First-principles data

r2SCAN-D4//ωB97X-D3(BJ) predicts that the reaction CH2I2(g) + e⁻ → CH2I(g) + I⁻(g) (remark: not checked against measurements) has a thermochemical threshold at 0 K of -1.03 eV.
B2GP-PLYP-D3(BJ)//ωB97X-D3(BJ) gives the MoCl3Br⁺ + Br + 2e⁻ channel in electron ionization of gaseous MoCl3Br2 (remark: not checked against measurements) a thermochemical threshold at 0 K of 9.98 eV.
B2GP-PLYP-D3(BJ)//ωB97X-D3(BJ) gives the electron-induced loss of a singly charged fluorine cation from gas-phase IrF3(NH2) leaving neutral IrF2(NH2) and 2 free electrons (remark: not checked against measurements) a thermochemical threshold at 0 K of 20.80 eV.
r2SCAN-D4//ωB97X-D3(BJ) predicts that the gas-phase ion-pair formation e⁻ + AlMe2(OAc) → AlMe2⁺ + OAc⁻ + e⁻ (remark: not checked against measurements) has a thermochemical threshold at 0 K of 9.00 eV.
r2SCAN-D4//ωB97X-D3(BJ) predicts that the gas-phase dissociative ionization e⁻ + NbF5(C2H4) → NbF5 + C2H4⁺ + 2 e⁻ (remark: not checked against measurements) has a thermochemical threshold at 0 K of 10.53 eV.
r2SCAN-D4//ωB97X-D3(BJ) predicts that the gas-phase dissociative ionization e⁻ + ScCl3(SMe2) → ScCl3 + Me2S⁺ + 2 e⁻ (remark: not checked against measurements) has a thermochemical threshold at 0 K of 9.74 eV.
ωB97M-V//ωB97X-D3(BJ) predicts that the gas-phase ion-pair formation e⁻ + InMe2(NSi2H6) → InMe2⁺ + NSi2H6⁻ + e⁻ (remark: not checked against measurements) has a thermochemical threshold at 0 K of 6.55 eV.
r2SCAN-D4//ωB97X-D3(BJ) predicts that the gas-phase DEA reaction BCl(OH)2 + e⁻ → B(OH)2⁻ + Cl (remark: not checked against measurements) has a thermochemical threshold at 0 K of 4.83 eV.
B2GP-PLYP-D3(BJ)//ωB97X-D3(BJ) predicts that the reaction Mo(O)H2(g) + e⁻ → MoH2(g) + O⁻(g) (remark: not checked against measurements) has a thermochemical threshold at 0 K of 5.27 eV.
B2GP-PLYP-D3(BJ)//ωB97X-D3(BJ) predicts that dissociative electron ionisation of isolated SnF2(NH2)2 (products: SnF2(NH2), NH2⁺, 2 e⁻) (remark: not checked against measurements) has a thermochemical threshold at 0 K of 14.13 eV.
r2SCAN-D4//ωB97X-D3(BJ) predicts that the gas-phase dissociative ionization e⁻ + MoCl3(NCMe)2 → MoCl2(NCMe)2 + Cl⁺ + 2 e⁻ (NCMe: acetonitrile) (remark: not checked against measurements) has a thermochemical threshold at 0 K of 16.57 eV.
ωB97M-V//ωB97X-D3(BJ) predicts that the gas-phase dissociative ionization e⁻ + RuI(CO)4 → Ru(CO)4 + I⁺ + 2 e⁻ (remark: not checked against measurements; includes a large, rough spin-orbit shift) has a thermochemical threshold at 0 K of 12.27 eV.